## PdSi(101) [Pnma] on top of KTaO$_3$(110) [Pm$\bar{3}$m], fit 2
r2SCAN+rVV10 with HSE06 band edges results
remark: this method failed a lab check: a barrier's change between two metals on one substrate
φ$_{Bn}$: -0.220 eV
φ$_{Bp}$: 3.65 eV

## CaCl$_2$(100) [Pnnm]/GaAs(110) [F$\bar{4}$3m] heterostructure, fit 2
r2SCAN+rVV10 with HSE06 band edges results
hole barrier from CaCl$_2$ into GaAs: -3.72 eV
electron barrier from GaAs into CaCl$_2$: 2.02 eV

## TiRhAs (space group Pnma)
DFT-r2SCAN results
bulk modulus B$_0$: 194 GPa

## ZrS$_2$/PdS$_2$ van der Waals heterostructure
r2SCAN+rVV10 with HSE06 band edges results
remark: this method failed a lab check: barrier for holes
hole barrier from PdS$_2$ into ZrS$_2$: 0.716 eV

## Pt(111) [Fm$\bar{3}$m] on top of LaGaO$_3$(110) [Pnma]
r2SCAN+rVV10 with HSE06 band edges results
remark: this method failed a lab check: a barrier's change between two metals on one substrate
φ$_{Bn}$: 2.78 eV
φ$_{Bp}$: 2.72 eV

## Fm-3m Ag(100) on Fm-3m NaI(100)
r2SCAN+rVV10 results
remark: this method failed a lab check: work of separation
interface separation energy: 0.439 J/m²

## LaCuOS(001) [P4/nmm]/ZrSe$_2$(0001) [P$\bar{3}$m1] heterostructure
r2SCAN+rVV10 with HSE06 band edges results
hole barrier from LaCuOS into ZrSe$_2$: 0.0677 eV
electron barrier from ZrSe$_2$ into LaCuOS: 2.08 eV

## Fm-3m LiF(100) on I4/mcm SrS2(112)
r2SCAN+rVV10 with HSE06 band edges results
hole barrier from LiF into SrS$_2$: -6.01 eV
electron barrier from SrS$_2$ into LiF: 3.47 eV

## Bi$_2$Te$_3$/GeH van der Waals heterostructure
HSE06 with r2SCAN's spin-orbit shift results
calculated E$_g$(GeH): 1.95 eV

## Ir(111) [Fm$\bar{3}$m]/CaGe$_2$O$_5$(010) [P$\bar{1}$] stack
r2SCAN+rVV10 results
remark: this method failed a lab check: work of separation
interface separation energy: 1.04 J/m²

## Fd-3m LaRu2(100) on Fm-3m LiF(100)
r2SCAN+rVV10 results
remark: this method failed a lab check: work of separation
interface separation energy: 0.580 J/m²

## Ti$_3$SiC$_2$–InAlP$_2$(110) interface
r2SCAN with HSE06 band edges results
remark: this method failed a lab check: a barrier's change between two contacts on one III–V crystal; this method failed a lab check: a barrier's change between two nitrides or other such compounds on Si or Ge
φ$_{Bn}$: 0.800 eV
φ$_{Bp}$: 1.43 eV

## Ba$_2$BN$_2$F (space group Pnma)
DFT-HSE06 results
calculated direct gap E$_g$^dir: 3.69 eV
calculated fundamental gap including spin–orbit effects: 3.69 eV

## LiCl(100) [Fm$\bar{3}$m]/Rb$_2$TeCl$_6$(100) [Fm$\bar{3}$m] stack
r2SCAN+rVV10 results
interface separation energy: 0.162 J/m²
shortest film–substrate distance: 2.50 Å
interfacial dipole: 0.436 eV

## LiBr(100) [Fm$\bar{3}$m]/BaSrTi$_2$O$_6$(110) [I4mm] [perovskite (100)] stack
r2SCAN+rVV10 results
interface separation energy: 0.942 J/m²
shortest film–substrate distance: 2.10 Å
interfacial dipole: 0.521 eV

## RaLaFe$_2$O$_5$ (space group Pmma)
DFT-r2SCAN results
density ρ: 7.41 g/cc
E$_{coh}$: 5.70 eV atom⁻¹

## Al(111) [Fm$\bar{3}$m] on top of Mg$_2$SiO$_4$(010) [Pnma]
r2SCAN+rVV10 with HSE06 band edges results
remark: this method failed a lab check: a barrier's change between two metals on one substrate
φ$_{Bn}$: 1.79 eV
φ$_{Bp}$: 4.99 eV

## BaS(100) [Fm$\bar{3}$m]/Rb$_2$ZnCl$_4$(001) [Pnma] stack
r2SCAN+rVV10 results
interface separation energy: 0.313 J/m²
shortest film–substrate distance: 3.21 Å
interfacial dipole: 0.628 eV

## CaF$_2$(110) [Fm$\bar{3}$m]/AlGaN$_2$(100) [Pmc2$_1$] [wurtzite (11-20)] stack, fit 2
r2SCAN+rVV10 results
interface separation energy: 1.51 J/m²
shortest film–substrate distance: 1.85 Å
interfacial dipole: -2.71 eV

## Fm-3m NaCl(100) on Pnma BaCO3(101)
r2SCAN+rVV10 with HSE06 band edges results
hole barrier from NaCl into BaCO$_3$: -0.327 eV
electron barrier from BaCO$_3$ into NaCl: 0.0938 eV

## Immm CsO(011) on P-4m2 InGaAs2(112) [zincblende (110)]
r2SCAN+rVV10 results
interface separation energy: 0.264 J/m²
shortest film–substrate distance: 3.59 Å
interfacial dipole: -2.25 eV

## Ag$_3$Sn(001) [Pmmn]/MgSb$_2$O$_6$(100) [P4$_2$/mnm] stack
r2SCAN+rVV10 results
remark: this method failed a lab check: work of separation
interface separation energy: 1.20 J/m²

## Ti$_2$O$_3$(11$\bar{2}$0) [R$\bar{3}$c]/La$_4$O$_4$Se$_3$(010) [Amm2] stack
r2SCAN+rVV10 results
shortest film–substrate distance: 1.98 Å
interfacial dipole: 2.06 eV

## RbF(100) [Fm$\bar{3}$m]/AgGaS$_2$(110) [I$\bar{4}$2d] heterostructure
r2SCAN+rVV10 with HSE06 band edges results
hole barrier from RbF into AgGaS$_2$: -1.94 eV
electron barrier from AgGaS$_2$ into RbF: 3.53 eV